| Compound | Space group | Method | Crystal density [g/cc] | Cohesive energy E_c [eV per atom] | D(E_F) [per eV per atom] |
|---|---|---|---|---|---|
| Mg₂IrO₄ | C2/m | r2SCAN | 7.21 | 5.12 | 0.155 |